DFT results

Formula	Symmetry	Case	Method	Result
Mo3Se7TeV	Cm	I dopant on a Se site (site 3 of 5), 1 in 28	r²SCAN+D3(BJ)	energy of substitution 0.51 eV
GaLa3Si	P21/m	(1 0 0) surface plane, 13.7 Å film	HSEsol	work function φ 4.20 eV
Rh5W4Zn	P4/mmm	-	DFT-PBEsol	average DOS within approximately ±0.2 eV of the Fermi level 0.467 states/eV per atom
HZO	Pmn21	-	DFT-PBEsol	calculated energy band gap 3.00 eV